compound, space group, case, theory, remark, result
monoclinic gallium oxide, -, "Pb at the Ga position, Ga site surrounded by 6 O atoms averaging 2.00 Å away, m_tot(q = 0) = 1 μB, m_tot(q = -1) = 0 μB", HSE06, one charge is never the lowest (negative U); the host also self-traps holes; such energies were too low in their lab check, "E_em for hole capture at q = -1 (vertical, if radiative) 2.26 eV"
wurtzite AlN, P63mc, "Sc on Al's site next to a vacancy of Al, net spin 3 μB at charge 0 and 2 μB at charge -1", DD-r2SCAN, the spin is unsure; such values missed their lab check, "vertical transition energy for radiative electron capture, initial charge state 0 3.51 eV; E_abs for electron photoemission to the conduction band from q = -1 (vertical) 5.04 eV; E_em for hole capture at q = -1 (vertical, if radiative) 1.61 eV; vertical photoionization energy for hole emission from charge state 0 3.14 eV"
ordered Hf0.5Zr0.5O2, No. 7, "complex of a H interstitial defect and F at the O position, at an O site coordinated by 1 Hf and 2 Zr (mean distance 2.11 Å), magnetic moment 1 μB in charge state +1 and 0 μB in charge state 0, metastable configuration in charge state +1", HSE06, one charge is never the lowest (negative U); the host also self-traps holes; such energies were too low in their lab check, "E_em for hole capture at q = 0 (vertical, if radiative) 0.38 eV; vertical photoionization energy for hole emission from charge state +1 3.84 eV"
α-alumina, No. 167, "complex of a H interstitial defect and Zn at the Al position, total magnetic moment 2 μB for q = +2 and 1 μB for q = +1", HSE06, it has rearranged away from the named sites; such energies were too low in their lab check, "vertical transition energy for radiative electron capture, initial charge state +2 6.42 eV; vertical photoionization energy for hole emission from charge state +2 1.69 eV"